At the r2SCAN+rVV10 level, SiTeS4 (P-1) shows a density of 2.90 g/cm³, an energy above competing phases of 99 meV/atom and a cohesive energy of 3.55 eV/atom.
According to the RPA on the spins' coupling (on r2SCAN+U's orbitals), La2Cu(SeO3)4 (P21/c) (remark: too small to rank the orders) has a lead of parallel spins by the RPA of 0.0 meV per magnetic atom.
At the r2SCAN+U level, AgFe2F8 (Pmna) shows a largest atomic moment of 4.03 μB, a magnetisation of 0.00 T and a lead of parallel spins over the best other order of -98 meV per magnetic atom.
At the r2SCAN+rVV10 level, Mg2Al2C2S (R-3m) shows a shear modulus of 79 GPa and a Young's modulus of 195 GPa.